Simulation summary

TaTiW8 in P-1 / HSE12s+SOC / computed E_gap: 0.0 eV
Al3PtWTi in Amm2, No. 38 / HSEsol / density of states within about 0.2 eV of the Fermi energy: 0.207 states/eV per atom
MgBe2Se2S in Cc / r²SCAN / mean atomic volume: 19 Å³/atom
AlGa2N3 in I-4m2, No. 119, uniaxial [110] strain of -1.6% / HSE06+BSE / real part of the complex refractive index at 589 nm with excitonic effects: 2.333
Sr2Bi2O2S3 in C2/m / PBEsol+D3(BJ) / computed E_gap: 1.4 eV
zinc germanate in I-42m, No. 121, with the lattice vectors of Zn2SiO4 / r2SCAN+D3(BJ)-ATM / average high-frequency dielectric constant: 3.382 / mean long-wavelength refractive index: 1.839 / birefringence n∥ − n⊥ relative to the optic axis: -0.002; vs lab value: unstrained Zn2GeO4 (hexagonal, R-3): refractive index = 1.802 (at 589 nm, along c)
PdAu2 in I4/mmm, No. 139 / HSE06 / density of states within about 0.2 eV of the Fermi energy: 0.201 states/eV per atom / mean Fermi speed: 12.31 10⁵ m/s
LaAl2Sb in P4/mmm, on the lattice of LaSn2Sb / HSE06 / computed E_gap: 0.0 eV
RhGdH6 in R-3m, No. 166 / PBEsol+U+SOC (remark: doubtful) / conduction-band effective mass: 0.50 m_e
tetragonal germanium dioxide, uniaxial [001] strain of -0.8% / PBEsol+D3(BJ) / total energy per atom referenced to zero strain: 0.850 meV/atom / uniaxial stress (+ tensile, − compressive): -3.616 GPa
Cd3STe2 in Imm2, No. 44, (001)-plane biaxial strain: -1% / DD-RSH-CAM / computed lowest direct bandgap: 1.614 eV
PdTi2B2 in Cmmm, No. 65 / SevenNet-0 (machine-learned potential) (remark: doubtful: it relaxed to a cell whose proportions differ from the given one's by over 8%) / lowest q = 0 optical phonon frequency ν_opt (minus sign if imaginary): 84.57 cm⁻¹